First-principles data

* ZnS(110) [F-43m] covered by BaTiO3(100) [P4mm]: r2SCAN+rVV10 work of separation 0.75 J m-2, interface dipole (ID) -0.64 eV
* celsian-type Al2BaGe2O8, antisite Ge on the Al sublattice (GeAl), at (0.08, 0.13, 0.53), Wyckoff 8f: r2SCAN with HSE06 band edges (1-/1+) thermodynamic transition level above the valence band edge 4.72 eV, (1-/1+) thermodynamic transition level below the conduction band edge 1.21 eV
* CoMoP in P-62m: r2SCAN + spin-orbit coupling MAE per unit volume -0.051 MJ/m³, magnetocrystalline anisotropy (MCA) -0.011 meV per magnetic atom
* CuHfIr2 in P4/mmm, 193Ir Mössbauer spectroscopy: DFT (r2SCAN) Ir quadrupole splitting 2.04 mm/s, electric field gradient V_zz at Ir 12.3 ×10²¹ V/m², η_Q(Ir) 0.70
* Pnnm FeSe2(010) on P-3m1 Ge2Sb2Te5(0001): r2SCAN+rVV10 with HSE06 band edges valence band offset ΔE_v (positive if lower in Ge2Sb2Te5) -0.27 eV, conduction band offset ΔE_c (positive if lower in Ge2Sb2Te5) 0.98 eV
* Y4IrSe3 in Cmmm, 193Ir Mössbauer spectrum: DFT (r2SCAN) Ir quadrupole splitting 1.93 mm/s, electric field gradient V_zz at Ir 11.2 ×10²¹ V/m², η_Q(Ir) 0.87
* Bi2Se3/PbI2 heterobilayer: r2SCAN+rVV10 interfacial dipole shift 0.087 eV
* HgMn3O7 in R-3: r2SCAN+U Mn NQCC (absolute value) 13.8 MHz, maximum manganese nuclear quadrupole resonance (NQR) frequency 3.71 MHz
* Co3CrS4 in Cm: DFT (r2SCAN) average Bader charge of Co 0.73 e, average Bader charge of Cr 1.09 e, average Bader charge of S -0.82 e
* Ir6Mg5W in Immm: DFT (r2SCAN) η_Q(W) 0.23
* CaGe2Pt in Immm: HSE06 + spin-orbit coupling Seebeck coefficient S of the undoped material at 300 K -4 uV/K, Seebeck coefficient S of the undoped material at 600 K -7 uV/K
* AuBaSe3Y in P2_1/m: r2SCAN+rVV10 electric field gradient V_zz at Au 11.3 ×10²¹ V/m², η_Q(Au) 0.12, Au NQCC (absolute value) 150 MHz, maximum gold nuclear quadrupole resonance (NQR) frequency 75.2 MHz
* Bi2Ca3PtSn3 in P-62m: r2SCAN+rVV10 electric field gradient V_zz at Pt -2.93 ×10²¹ V/m², η_Q(Pt) 0.00
* rutile O2Sn, W substituting for Sn (WSn), at the chemical potential limit most favorable to the defect: r2SCAN with HSE06 band edges (remark: further charges may be stable) defect formation energy E^f for a mid-gap Fermi level -1.88 eV
* Hg2SSe2Tl6 in C2/m: r2SCAN+rVV10 electric field gradient V_zz at Hg 7.07 ×10²¹ V/m², η_Q(Hg) 0.13, Hg NQCC (absolute value) 66.1 MHz, maximum mercury nuclear quadrupole resonance (NQR) frequency 33.2 MHz
* AsTe glass (atomic ratio As:Te = 39:61): r2SCAN with HSE06's shift computed E_g (Tauc) 0.848 eV, n (λ = 1550 nm) 4.002
* tetragonal FLaO in P4/nmm, antisite O on the F sublattice (OF), at the chemical potential limit most favorable to the defect: r2SCAN with HSE06 band edges formation energy (charge 0, Fermi level at VBM) 0.90 eV, formation energy (charge -1, Fermi level at VBM) 2.29 eV
* HfO2 in Pca21, interstitial Co, in the growth that favours it most: r2SCAN with HSE06 band edges formation energy (charge +3, Fermi level at VBM) -4.37 eV, formation energy (charge +2, Fermi level at VBM) -2.41 eV, formation energy (charge +1, Fermi level at VBM) 0.17 eV, formation energy (charge 0, Fermi level at VBM) 4.16 eV, formation energy (charge -1, Fermi level at VBM) 9.08 eV
* CrFe2Rh3 in Cmmm: r2SCAN + spin-orbit coupling orbital contribution to the Cr magnetic moment with spins oriented along the c axis 0.006 μ_B, m_L(Cr) with spins along the a direction 0.014 μ_B
* NbRu2Ir in P4/mmm: DFT (r2SCAN) electric field gradient V_zz at Ru 1.12 ×10²¹ V/m², η_Q(Ru) 0.93
* Al6AuCa in P4/mmm: DFT (r2SCAN) electric field gradient V_zz at Au -0.26 ×10²¹ V/m², η_Q(Au) 0.00
* AlGa2O6V in C2/c: r2SCAN + spin-orbit coupling MAE per unit volume 0.0051 MJ/m³, magnetocrystalline anisotropy (MCA) 0.0033 meV per magnetic atom
* B4Cr3Si in Pmmm: r2SCAN + spin-orbit coupling MAE per unit volume 0.043 MJ/m³, magnetocrystalline anisotropy (MCA) 0.018 meV per magnetic atom
* CoPdRh2 in R3m: r2SCAN + spin-orbit coupling MAE per unit volume 0.55 MJ/m³, magnetocrystalline anisotropy (MCA) 0.19 meV per magnetic atom